Calculated properties

CdO [F-43m], (110) surface, 5.4 Å film | PBE+D3 | electron affinity: 4.6 eV
Mn-Ni-Al compound MnNiAl2 [P4/mmm], (110) surface, d_slab = 5.9 Å | PET-OMat-S (machine-learned potential) | surface energy: 1.7 J/m²
hafnium molybdenum carbide (HfMoC) [P3m1], (11-20) surface, d_slab = 6.3 Å | RPBE | density of states within about 0.2 eV of the Fermi level: 0.708 states/eV per atom
ordered GeSe0.5Te0.5 [Pmc2_1], free-standing 2D crystal, 2L | DFT (LDA) (remark: doubtful: the cells may differ in a second way, such as a distortion that only some of them made, so their differences needn't come from the stated change) | electron affinity: 3.9 eV
tetragonal CsO2 [I4/mmm], (001) surface, d_slab = 10.7 Å | DFT-PBE | work function: 3.8 eV
H2InCrO4 [Pm], tin dopant on an indium site (SnIn), 1/4 substitution | WC (remark: doubtful: the moment doesn't fit the electron count, so bands are partly filled on this k-mesh) | net spin moment of the cell: 11.67 μB | largest spin moment on one atom: 2.794 μB
rubidium silver oxide (RbAgO) [I4/mmm], cobalt dopant on a silver site (CoAg), 1/12 substitution | DFT-PBEsol (remark: doubtful) | net spin moment of the cell: 2 μB
face-centered cubic Rh | DFT-PBEsol | lattice constant a: 3.783 Å | density: 12.63 g/cm³ | mean distance to the nearest neighbour: 2.675 Å | shortest distance between two atoms: 2.675 Å [experimental value: a = 3.8 Å (cubic close packed, electrolytically deposited), density = 12.41 g/cm³ (ccp, 293 K)]
CaCdC2O6 [R-3] | PBE+D3 | mean electron mass: 0.85 electron masses
alpha-cristobalite SiO2, (001) surface, d_slab = 8.8 Å | HSE06@PBE | electron affinity: 3.9 eV [experimental value: SiO2 (amorphous): electron affinity = 0.9 eV (298 K)]
yttrium aluminum nitride (YAl3N4) [Cm], (010) surface, d_slab = 6.6 Å | HSE06@PBE | ionization potential: 5.2 eV
B1 SrS | DFT-PBEsol (remark: doubtful: it includes the strain energy of another functional's geometry) | energy of formation: -2.2 eV per atom [experimental value: formation enthalpy = -468.6 kJ/mol (B1, 298 K)]
Pt-Hg-Sn compound PtHgSn [F-43m], zinc dopant on a platinum site (ZnPt), 1/8 substitution | SevenNet-0 (machine-learned potential) | substitution energy: 0.6 eV
rhombohedral Ca3SiO5 [R3m] | DFT-r2SCAN | energy of formation: -3.3 eV per atom [experimental value: formation enthalpy = -2929 kJ/mol (hatrurite, 298 K)]
zincblende BP [F-43m], (110) surface, d_slab = 11.3 Å | SCAN | electron affinity: 5.3 eV
face-centered cubic Pd | PW91 | bulk modulus: 168 GPa [experimental value: bulk modulus = 180 GPa (fcc)]
lithium rhodium arsenide (LiRh2As) [Fm-3m], (110) surface, d_slab = 6.2 Å | DFT-PBEsol | work function: 3.9 eV
cadmium nickel oxide (CdNiO2) [R-3m] | DFT (LDA) | largest spin moment on one atom: 1.435 μB
hafnium titanium nitride (HfTi5N6) [P2/m] | WC | density of states within about 0.4 eV of the Fermi level: 0.391 states/eV per atom
Al5P3N2 [R3m] | DFT-PBE | energy of formation: -0.6 eV per atom
LaSi2NbO8 [I-4m2], (100) surface, d_slab = 10.4 Å | DFT-PBE | electron affinity: 4.5 eV
tantalum tungsten carbide (TaWC) [P3m1], (11-20) surface, d_slab = 6.1 Å | DFT-PBEsol | mean distance to the nearest neighbour: 2.085 Å | distance between the film's outermost nuclei: 4.661 Å | shortest distance between two atoms: 2.037 Å
BaSr2Zr2SnO9 [Cmmm] | DFT-r2SCAN | density: 5.915 g/cm³ | mean distance to the nearest neighbour: 2.227 Å | lattice constant a: 5.845 Å | lattice constant b: 17.54 Å | lattice constant c: 4.151 Å | mean distance from Ba to its 12 nearest neighbours: 2.948 Å
niobium chromium phosphide (NbCrP) [Pnma] | PBE+rVV10L | net moment: 0.5 μB per atom
2H-GaP, (11-20) surface, d_slab = 3.8 Å | WC | electron affinity: 3.9 eV [experimental value: GaP (cubic, F-43m): electron affinity = 4 eV]
Li2Pt3B [P4332], (001) surface, 10.1 Å film | r²SCAN+rVV10 | density of states within about 0.2 eV of the Fermi level: 0.248 states/eV per atom
ordered GaSe0.5S0.5 [P3m1], tellurium dopant on a sulfur site (TeS) (site 1 of 2), 1/8 substitution | PET-MAD-S 1.6+D3(BJ) (machine-learned potential) | substitution energy: 0.9 eV
Fe-Ga compound FeGa3 [P4_2/mnm] | DFT-HSE06 | calculated widest gap near the Fermi level: 0.941 eV | calculated gap between filled and empty levels: 0.941 eV
PdSe2 [Pa-3], Br substituting for Se, 1 in 16 | DFT (LDA) (remark: doubtful: it includes the strain energy of another functional's geometry) | substitution energy: -0.3 eV
ordered Hf0.25Zr0.5Ti0.25O2 [Cmmm], phosphorus dopant on an oxygen site (PO) (next to 1 Hf and 2 Zr), 1/16 substitution | DFT (LDA) | calculated gap between filled and empty levels: 0.191 eV
ordered W0.5Mo0.5N [P3m1], (11-20) surface, d_slab = 7.3 Å | DFT-PBEsol | work function: 4.3 eV
HfSn2SiO8 [Cmm2], Ge substituting for Sn (site 1 of 2), 1 in 8 | PET-OMAD-S (machine-learned potential) | substitution energy: 0.4 eV